At the r2SCAN+rVV10 level, antipolar orthorhombic (Pbca) Hf0.5Zr0.5O2 doped with 12.5 cat.% Sb, charge-compensated by oxygen vacancies on 3.12% of the O sites (stress-free, one quasi-random Hf14Zr14Sb4O62 cell) shows a mean Sb charge state from Bader partitioning, positive for electron loss of 2.01 e, a mean Hf charge state from Bader partitioning, positive for electron loss of 2.73 e, a mean Zr charge state from Bader partitioning, positive for electron loss of 2.69 e and a mean O charge state from Bader partitioning, positive for electron loss of -1.35 e.